Calculated properties

HISS gives an O vacancy with 2 Al in place of Zr and Hf beside it near the interface of orthorhombic Hf0.5Zr0.5O2(100) on amorphous SiO2 (0.7 Å into the orthorhombic Hf0.5Zr0.5O2 from interface 1) (remark: one site in one model; a metastable level in HSE06; includes a wider rearrangement of the stack; the same calculation in HSE06 missed its lab check) a (-1/-2) charge transition level above the VBM of orthorhombic Hf0.5Zr0.5O2 of 5.54 eV.